Simulation summary

Formula, Symmetry, Case, Theory, Ionization potential (IP) [eV]
GaAs, -, "(110) film, about 10 Å thick", HSE06@PBE, 5.3
Al2NP, P3m1, "(11-20) face, 3.5 Å slab", GGA-PBEsol, 5.8
GeSiO4, P21/c, "(001) surface, 7.0 Å film", GGA-PBEsol, 7.2
lithium aluminum disulfide, R3m, "(11-20) face, 5.7 Å slab", HSE06@PBE, 6.9